With DFT (r2SCAN), we obtain for neutral interstitial Ta (Ta_i) in K3Ta2PbO9 (P-3m1) (30-atom supercell, elemental reference states) (remark: doubtful) a ΔEf of -4.94 eV.